DFT results

DFT (PBEsol) run on VMnAsSb (space group P3m1) finished: net moment = 0.88 μB per atom